Calculated properties

Task: estimate the r2SCAN+U result for tetragonal MnGa$_2$O$_4$ [I$\bar{4}$].
Answer: energy above hull 113 meV/atom and density 4.52 g/cm³

Q: What does DFT-r2SCAN give for monoclinic Pd$_6$AgAs [C2/m]?
A: The resistivity times mean free path along worst axis is 14.3 ×10⁻¹⁶ Ω m².

Task: estimate the DFT-r2SCAN result for orthorhombic Hf$_3$GaC [Cmcm].
Answer: electrons per atom (filled shells, Hf 5d) 2.9, band centre from the Fermi level (filled shells, Hf 5d) -2.33 eV, electrons per atom (filled shells, Ga 4s) 1.1, band centre from the Fermi level (filled shells, Ga 4s) -6.74 eV, electrons per atom (filled shells, Ga 4p) 2.5 and band centre from the Fermi level (filled shells, Ga 4p) -2.31 eV

Task: estimate the DFT-r2SCAN result for orthorhombic Sc$_6$RhPd$_2$ [Immm].
Answer: net magnetic moment 0.03 μB/atom